Simulation summary

Calculations on Ga3Au8La3 (C2/m) with DFT-r2SCAN yield a magnetic moment per atom of 0.00 μ_B/atom.
With r2SCANh, we obtain for RbTl3Sr8BiNb11O40 (Pm) a magnetic moment per atom of 0.00 μ_B/atom.
Calculations on Zr8B5AsN4 (R-3m) with DFT-r2SCAN (remark: the magnetic order is undecided) yield a magnetic moment per atom of 0.01 μ_B/atom.
Calculations on Hf4ZnC3Bi (P2_1/m) with DFT-r2SCAN yield a magnetic moment per atom of 0.00 μ_B/atom.
With r2SCAN+rVV10, we obtain for BiNiLi (P6_3/mmc) a magnetic moment per atom of 0.00 μ_B/atom.
With DFT-HSE06, we obtain for Cu2GeO3 (Cc) a magnetic moment per atom of 0.00 μ_B/atom.
With DFT-r2SCAN, we obtain for Ta2MoSi (P42/n) a magnetic moment per atom of 0.00 μ_B/atom.
Calculations on CsC4Bi2Se (P2/m) with r2SCAN+rVV10 yield a magnetic moment per atom of 0.00 μ_B/atom.
With r2SCAN+rVV10, we obtain for Ba3SiO (Cmcm) a magnetic moment per atom of 0.00 μ_B/atom.
With DFT-PBEsol, we obtain for Zn8Ta7O27NS (Pm) a magnetic moment per atom of 0.00 μ_B/atom.
With DFT-r2SCAN, we obtain for Zr12CdTlC6Te4 (P3) a magnetic moment per atom of 0.00 μ_B/atom.
With r2SCAN+rVV10, we obtain for rock-salt ytterbium monotelluride a magnetic moment per atom of 0.00 μ_B/atom.